[DFT (PBE)] tetragonal Ni₂S₂Tl (space group I4/mmm, #139): density = 6.86 g/cm³, energy above competing phases = 41 meV/atom, cohesive energy = 3.86 eV/atom, states at Fermi level = 0.94 per eV per atom
[r2SCAN meta-GGA] trigonal NbS₂Sn (space group P3̄m1, #164): density = 5.35 g/cm³, energy above competing phases = 81 meV/atom, cohesive energy = 4.80 eV/atom, states at Fermi level = 0.43 per eV per atom; vs measured: NbS2Sn (P63/mmc): density = 5.51 g/cm³ (X-ray density, X-ray powder diffraction)
[r2SCAN meta-GGA] cubic AlLiS₂ (space group F4̄3m, #216): density = 2.08 g/cm³, energy above competing phases = 182 meV/atom, cohesive energy = 4.06 eV/atom
[DFT-LDA] orthorhombic Bi₄O₉Sm₂ (space group Ibam, #72): density = 8.73 g/cm³
[r2SCAN+rVV10] SrZnF4 (space group I41/a): density = 4.49 g/cm³, energy above competing phases = 22 meV/atom, cohesive energy = 4.63 eV/atom
[r2SCAN meta-GGA] tetragonal LiMgPd (space group P4mm, #99): density = 4.65 g/cm³, energy above competing phases = 33 meV/atom, cohesive energy = 2.91 eV/atom, states at Fermi level = 0.36 per eV per atom
[r2SCAN meta-GGA] hexagonal Ga₃Mo₂Ti₃ (space group P6₃/mcm, #193): density = 7.06 g/cm³, cohesive energy = 4.62 eV/atom, states at Fermi level = 0.462 per eV per atom
[r2SCAN meta-GGA] monoclinic AlAu₆CV₂ (space group Pm, #6), spin polarization neglected: density = 14.37 g/cm³, cohesive energy = 4.37 eV/atom, states at Fermi level = 0.414 per eV per atom
[r2SCAN meta-GGA] tetragonal CuIn₂Mg₂ (space group I4/mmm, #139): density = 5.53 g/cm³, energy above competing phases = 76 meV/atom, cohesive energy = 2.48 eV/atom, states at Fermi level = 0.36 per eV per atom
[r2SCAN meta-GGA] rhombohedral BaC₂MgO₆ (space group R3̄c, #167): density = 3.83 g/cm³, energy above competing phases = 1 meV/atom, cohesive energy = 5.93 eV/atom; vs measured: BaC2MgO6 (norsethite, R32): density = 3.838 g/cm³ (298 K, X-ray)
[r2SCAN meta-GGA] tetragonal ordered Ba₀.₇₅Sr₀.₂₅Al₂ (space group P4/mmm, #123): density = 3.39 g/cm³, energy above competing phases = 51 meV/atom, cohesive energy = 3.30 eV/atom, states at Fermi level = 0.31 per eV per atom
[r2SCAN+rVV10] TlF (space group P4/nmm): density = 9.12 g/cm³, cohesive energy = 3.51 eV/atom; vs measured: TlF (Pbcm): density = 8.23 g/cm³ (277 K), cohesive energy = 582 kJ/mol (heats of formation)
[r2SCAN+rVV10] rhombohedral NaPo₂Y (space group R3̄m, #166): density = 6.59 g/cm³, energy above competing phases = -90 meV/atom, cohesive energy = 3.88 eV/atom
[r2SCAN meta-GGA] SrCu (space group R-3m): density = 4.02 g/cm³, cohesive energy = 2.92 eV/atom, states at Fermi level = 0.516 per eV per atom
[r2SCAN+rVV10] orthorhombic Sc₂Se₄Sn (space group Pnma, #62): density = 5.14 g/cm³, energy above competing phases = 33 meV/atom, cohesive energy = 4.76 eV/atom
[r2SCAN+rVV10] tetragonal BeLi₂S₂ (space group P4̄m2, #115): density = 1.99 g/cm³, energy above competing phases = 128 meV/atom, cohesive energy = 3.93 eV/atom
[r2SCAN meta-GGA] L10 CuAu (space group P4/mmm): density = 14.89 g/cm³, energy above competing phases = -7 meV/atom, cohesive energy = 3.71 eV/atom, states at Fermi level = 0.28 per eV per atom; vs measured: CuAu (tetra-auricupride, P4/mmm): density = 15.03 g/cm³
[r2SCAN+rVV10] hexagonal ordered Cs₀.₅K₀.₅S (space group P6₃/mmc, #194): density = 2.80 g/cm³, energy above competing phases = 13 meV/atom, cohesive energy = 3.08 eV/atom
[r2SCAN+D4] monoclinic CdO₄Sb₂ (space group C2/m, #12): density = 6.20 g/cm³, energy above competing phases = 15 meV/atom
[r2SCAN meta-GGA] rhombohedral GeO₆Pr₂Zn (space group R3̄, #148): density = 7.30 g/cm³, energy above competing phases = 15 meV/atom
[r2SCAN meta-GGA] trigonal AlCeSi₂ (space group P3̄m1, #164): density = 4.45 g/cm³, energy above competing phases = -7 meV/atom, cohesive energy = 4.76 eV/atom, states at Fermi level = 0.41 per eV per atom
[r2SCAN meta-GGA] orthorhombic HORb (space group Pnma, #62): density = 3.28 g/cm³, cohesive energy = 3.36 eV/atom; vs measured: HORb (P21/m): density = 3.202 g/cm³ (284 K)
[r2SCAN meta-GGA] tetragonal Ir₂OsRh₂ (space group I4/mmm, #139): density = 18.54 g/cm³, energy above competing phases = 13 meV/atom, cohesive energy = 6.66 eV/atom, states at Fermi level = 1.00 per eV per atom
[r2SCAN meta-GGA] hexagonal LaO₂Rb (space group P6₃/mmc, #194): density = 5.39 g/cm³, cohesive energy = 5.41 eV/atom
[r2SCAN meta-GGA] tetragonal P₄Sc₂TbZr (space group I4/mmm, #139): density = 4.87 g/cm³, energy above competing phases = 34 meV/atom, states at Fermi level = 0.22 per eV per atom
[r2SCAN+rVV10] tetragonal GaGe₂PtTh (space group I4mm, #107): density = 10.98 g/cm³, cohesive energy = 5.46 eV/atom, states at Fermi level = 0.30 per eV per atom
[r2SCAN+rVV10] tetragonal Br₂Cl₄ScTb (space group P4₂nm, #102): density = 3.74 g/cm³, energy above competing phases = 42 meV/atom
[r2SCAN+rVV10] monoclinic K₂S₅Sn₂ (space group C2/c, #15): density = 3.36 g/cm³, energy above competing phases = -24 meV/atom, cohesive energy = 3.62 eV/atom; vs measured: density = 3.35 g/cm³ (monoclinic, X-ray)
[r2SCAN meta-GGA] monoclinic GeO (space group P2₁/c, #14): density = 4.45 g/cm³, energy above competing phases = 126 meV/atom, cohesive energy = 4.57 eV/atom
[DFT (PBE)] cubic CeTc₂ (space group Fd3̄m, #227): density = 9.95 g/cm³, energy above competing phases = 63 meV/atom, cohesive energy = 6.10 eV/atom, states at Fermi level = 2.53 per eV per atom
[r2SCAN meta-GGA] trigonal Cu₂LiP₂Y (space group P3̄m1, #164): density = 5.27 g/cm³, energy above competing phases = -29 meV/atom, cohesive energy = 4.29 eV/atom, states at Fermi level = 0.05 per eV per atom
[r2SCAN meta-GGA] ZnCrO4 (space group Cmcm): density = 4.21 g/cm³, energy above competing phases = -51 meV/atom, cohesive energy = 4.49 eV/atom